* aqueous cleavage of the Ge-O bond of Ge(OH)3-OH by H2O2 (keeping its O-O bond), with 3 extra explicit water molecules and 1 M etchant, via an associative route: ωB97M-V/SMD//B3LYP-D4 (remark: this method missed its lab check; the change with temperature is unreliable) largest free energy barrier at 80 °C measured from the reactants or any preceding minimum 78.2 kJ/mol, log10 of the per-bond transition state theory rate in s⁻¹ at 80 °C in 1 M etchant 1.3